First-principles data

According to r2SCAN, the 119Sn Mössbauer spectrum of CrSn(SO4)2 (C2/m) has a Sn IS vs. CaSnO₃ or SnO₂ of 4.66 mm/s, a Mössbauer quadrupole splitting of tin of 0.53 mm/s, a principal EFG component Vzz at the Sn site of -6.31 ×10²¹ V/m² and an asymmetry parameter of the electric field gradient at Sn of 0.34.